First-principles data

LDA predicts that a (001)-oriented film of CaInF6 (thickness: approx. 13 Å) has a density of states within about 0.2 eV of the Fermi level of 1.899 states/eV per atom.
r2SCAN gives the (100) facet of PdAuAg [C2] (6.9 Å thick) a density of states within about 0.2 eV of the Fermi level of 0.382 states/eV per atom.
PBEsol predicts that the (100) surface of Ti2VGe2 [P4/mbm] (6.5 Å film) has a surface energy of 2.5 J/m2.
r2SCAN+D3(BJ) predicts that an atomically thin sheet of HfPt3S8 [C2/m] (1 monolayer) has a cleavage energy of 0.4 J/m2.